Calculated properties

Compound, Symmetry, System, Functional, Remark, Specific surface energy [J/m^2]
Tc3W, "P4_2/mmc, no. 131", (101) facet, r²SCAN, -, 3.0
AsCdP, "I2_12_12_1, no. 24", (121) facet, r2SCAN+rVV10, -, 0.7
ZnGeAs2, P-42c, (101) surface, r2SCAN+rVV10, -, 0.9
La6Ni6P16S, "R3m, no. 160", "(13-41) facet, ISPIN = 1", r²SCAN, -, 1.1
ordered Na0.5Li0.5MoOBrF4, "P-1, no. 2", (110) facet, r2SCAN+rVV10, -, 0.2
GaN4PZn2, "I-4, no. 82", (101) facet, r²SCAN, may be polar, 2.3
RhB, P-6m2, (11-22) surface, r²SCAN, -, 1.6
NbRu2Ti, "Fm-3m, no. 225", (331) facet, GGA-PBEsol, -, 2.5
AlC4N14NaOSi6, "P2_1, no. 4", (001) facet, r²SCAN, -, 1.3
nitryl fluoride (NO2F), "Aea2, no. 41", (013) facet, r2SCAN+rVV10, -, 0.1
silicon ditelluride (SiTe2), "I-42d, no. 122", (213) facet, r²SCAN, may be polar, 0.4
PbNb2O6, P-31m, (0001) surface, r²SCAN, -, 0.3